Computed values

Crystal & Symmetry & Case & Theory & Result \\
\hline
Sr4RhTaO8 & Cmmm, no. 65 & T = 300 K & r2SCAN meta-GGA & κL ∥ a (within one 100 nm grain) 2.7 W/mK; phonon thermal conductivity in the b direction inside one 100 nm grain 2.1 W/mK; lattice thermal conductivity along the c axis within a single 100 nm grain 2.7 W/mK \\
Bi2Se2S & R-3m, no. 166 & - & r2SCAN+rVV10 & centroid of the Bi-projected phonon DOS 76 cm-1; centroid of the Se-projected phonon DOS 126 cm-1; centroid of the S-projected phonon DOS 172 cm-1 \\